Compound, Case, Method, Remark, "log10 of the surface reaction rate constant relative to the adsorbed state, k in s⁻¹, T = 250 °C"
a-SiO2 with an OH site density of 4.1 sites/nm², "reaction [C2H3O2]* + HfCl4 → Cl* + [C2H3O2]HfCl3 at a full inhibitor layer of acetic acid (bound by AcOH + OH* → C2H3O2* + H2O; 3.4 per nm²), at a gas pressure of 10 Pa, in a 1.45 nm² simulation cell", transition-state theory on ωB97M-V//r2SCAN+rVV10, not checked against measurements; an unconfirmed saddle; one patch of a glass that a learned potential made; the slab has a lower form; with estimated vibrations, 1.5
a-Si3N4 with 4.3 NH2/nm² and 4.3 NH/nm², "reaction SiMe2Cl2 → SiC2H6Cl* + Cl* (SiMe2Cl2 = dichlorodimethylsilane), at a gas pressure of 10 Pa, in a 1.16 nm² simulation cell", transition-state theory on optB88-vdW//r2SCAN+rVV10, r2SCAN+rVV10 missed its lab check on sticking probabilities; its edge-sharing tetrahedra may be unusually reactive; one patch of a glass that a learned potential made; the slab has a lower form; with estimated vibrations, 5.0
bare Ru(0001), "reaction [C4H7O2]* + Hf(NMe2)4 → NMe2* + [C4H7O2]Hf(NMe2)3* (Hf(NMe2)4 = tetrakis(dimethylamido)hafnium) at a full inhibitor layer of butanoic acid (bound by nPrCOOH → C4H7O2* + ½ H2; 6.3 per nm²), 1.57 nm² cell, gas at 10 Pa", transition-state theory on optB88-vdW//r2SCAN+rVV10, "not checked against measurements; a surface atom is drawn up, over an unknown barrier; from a constrained structure, not a true saddle; its electronic state is in doubt; with estimated vibrations", -75.6
a-Al2O3 with an OH site density of 7.2 sites/nm², "reaction O-H* + Ru(tmm)(CO)3 → O-Ru(CO)3(tmm·H)* (Ru(tmm)(CO)3 = tricarbonyl(trimethylenemethane)ruthenium) at a full inhibitor layer of acetylacetone (enol) (bound by Hacac + OH* → C5H7O2* + H2O; 3.6 per nm²), at a gas pressure of 10 Pa, in a 1.11 nm² simulation cell", transition-state theory on optB88-vdW//r2SCAN+rVV10, "not checked against measurements; a higher saddle may lie on the way; a surface atom is drawn up, over an unknown barrier; an unconfirmed saddle; one patch of a glass that a learned potential made; the slab has a lower form; with estimated vibrations", -10.5
Cu2O(100) with 5.6 bridging OH per nm² (a model of copper's native oxide), "reaction [C2H5O]* + Ru(tmm)(CO)3 → [C2H5O]Ru(tmm)(CO)2* + CO (Ru(tmm)(CO)3 = tricarbonyl(trimethylenemethane)ruthenium) at a full inhibitor layer of ethanol (bound by EtOH + OH* → C2H5O* + H2O; 5.6 per nm²), less one molecule per cell,, 1.43 nm² cell, gas at 10 Pa", transition-state theory on rev-vdW-DF2//r2SCAN+rVV10, "not checked against measurements; a higher saddle may lie on the way; a surface atom is drawn up, over an unknown barrier; an unconfirmed saddle; with estimated vibrations", -16.3
m-ZrO2(-111) hydroxylated with 4.5 bridging OH nm⁻², "reaction Ru(tmm)(CO)3 → Ru(tmm)(CO)2* + CO (Ru(tmm)(CO)3 = tricarbonyl(trimethylenemethane)ruthenium) at a full inhibitor layer of butanethiol (bound by BuSH + OH* → C4H9S* + H2O; 3.0 per nm²), less one molecule per cell,, at a gas pressure of 10 Pa, in a 1.33 nm² simulation cell", transition-state theory on optB88-vdW//r2SCAN+rVV10, "not checked against measurements; from a constrained structure, not a true saddle; the constraint may raise the top; with estimated vibrations", -6.7
clean TiN(100) surface, "reaction [C6H13S]* + Ru(EtCp)2 → EtCp* + [C6H13S]Ru(EtCp) (Ru(EtCp)2 = bis(ethylcyclopentadienyl)ruthenium) at a full inhibitor layer of hexanethiol (bound by HexSH → C6H13S* + ½ H2; 5.6 per nm²), less one molecule per cell,, at a gas pressure of 10 Pa, in a 1.78 nm² simulation cell", transition-state theory on optB88-vdW//r2SCAN+rVV10, "not checked against measurements; from a constrained structure, not a true saddle; with estimated vibrations", -43.2
pristine W(110), "reaction HfCl4 → HfCl3* + Cl* at a full inhibitor layer of butyltrihydroxysilane (bound by Si(nBu)(OH)3 → SiC4H11O3* + ½ H2; 5.4 per nm²), less one molecule per cell,, at a gas pressure of 10 Pa, in a 1.48 nm² simulation cell", transition-state theory on rev-vdW-DF2//r2SCAN+rVV10, "not checked against measurements; from a constrained structure, not a true saddle; the inhibitors move aside, over an unknown barrier; the reference layer relaxed to a lower form; the top may be a constrained point on the way into the layer; with estimated vibrations", -10.0
"OH-covered m-HfO2(-111) (terminal hydroxyls: 2.3 nm⁻², bridging hydroxyls: 2.3 nm⁻²)", "reaction Hf(NMe2)4 → HfC6H18N3* + C2H6N(H)* (in which the surface's O-H bond parts, with what it took from the surface in brackets; Hf(NMe2)4 = tetrakis(dimethylamido)hafnium), at a gas pressure of 10 Pa, in a 1.31 nm² simulation cell", transition-state theory on HSE06-D3(BJ)//r2SCAN+rVV10, r2SCAN+rVV10 missed its lab check on sticking probabilities; with estimated vibrations, 2.4
pristine Pt(111), "reaction Mo(MeCp)(CO)2(NO) → C8H6MoNO3* + H* (by C-H scission; Mo(MeCp)(CO)2(NO) = dicarbonyl(methylcyclopentadienyl)(nitrosyl)molybdenum), at a gas pressure of 10 Pa, in a 1.07 nm² simulation cell", transition-state theory on rev-vdW-DF2//r2SCAN+rVV10, this method missed its lab check on sticking probabilities; its electronic state is in doubt; with estimated vibrations, 5.1
pristine Cu(111), "reaction [C5H9O2]* + HfCp(NMe2)3 → NMe2* + [C5H9O2]Hf(C5H5)(NMe2)2* (HfCp(NMe2)3 = (cyclopentadienyl)tris(dimethylamido)hafnium) at a full inhibitor layer of pivalic acid (bound by tBuCOOH → C5H9O2* + ½ H2; 3.4 per nm²), at a gas pressure of 10 Pa, in a 1.48 nm² simulation cell", transition-state theory on optB88-vdW//r2SCAN+rVV10, "not checked against measurements; a higher saddle may lie on the way; a surface atom is drawn up, over an unknown barrier; an unconfirmed saddle; with estimated vibrations", -8.3
pristine Mo(110), "reaction Ta(NtBu)(NMe2)3 → Ta(NtBu)(NMe2)2* + NMe2* (Ta(NtBu)(NMe2)3 = (tert-butylimido)tris(dimethylamido)tantalum), at a gas pressure of 10 Pa, in a 1.12 nm² simulation cell", transition-state theory on optB88-vdW//r2SCAN+rVV10, r2SCAN+rVV10 missed its lab check on sticking probabilities, 11.0
pristine Co(0001), "reaction aniline → C6H6N* + H* (by C-H scission), at a gas pressure of 10 Pa, in a 0.84 nm² simulation cell", transition-state theory on rev-vdW-DF2//r2SCAN+rVV10, this method missed its lab check on sticking probabilities; with estimated vibrations, 5.6
AlN(0001) with 75% of the surface Al atoms bearing NH2 and 25% bearing NH3, "reaction MoCl5 → MoCl4(NH)* + Cl* (in which its Mo-Cl bond parts, with what it took from the surface in brackets), at a gas pressure of 10 Pa, in a 1.00 nm² simulation cell", transition-state theory on HSE06-D3(BJ)//r2SCAN+rVV10, r2SCAN+rVV10 missed its lab check on sticking probabilities; includes a surface proton's move; other bonds change too; the polar slab has an unscreened field; with estimated vibrations, -2.3
"silicon (100) surface, 2×1 dimer reconstruction, with one chlorine atom on each dimer atom", "reaction BuSH → SBu* + H* (by S-H scission, opening one of the surface's Si-Si bonds; BuSH = butanethiol), at a gas pressure of 10 Pa, in a 1.18 nm² simulation cell", transition-state theory on optB88-vdW//r2SCAN+rVV10, r2SCAN+rVV10 missed its lab check on sticking probabilities; with estimated vibrations, -3.1
a-TiO2 with an OH site density of 4.1 sites/nm², "reaction O-[C5H13O2Si]* + Hf(NMe2)4 → O-Hf(NMe2)3* + [C5H13O2Si]NMe2 (Hf(NMe2)4 = tetrakis(dimethylamido)hafnium) at a full inhibitor layer of trimethoxy(propyl)silane (bound by Si(nPr)(OMe)3 + H* → SiC5H13O2* + CH4O; 2.0 per nm²), at a gas pressure of 10 Pa, in a 1.46 nm² simulation cell", transition-state theory on HSE06-D3(BJ)//r2SCAN+rVV10, "not checked against measurements; from a constrained structure, not a true saddle; one patch of a glass that a learned potential made; with estimated vibrations", -0.9
"germanium (100) surface, 2×1 dimer reconstruction, with one hydrogen atom on each dimer atom", "reaction Ge-H* + SiH3Cl → Ge-SiH2Cl* + H2, at a gas pressure of 10 Pa, in a 1.28 nm² simulation cell", transition-state theory on HSE06-D3(BJ)//r2SCAN+rVV10, r2SCAN+rVV10 missed its lab check on sticking probabilities; with estimated vibrations, -5.9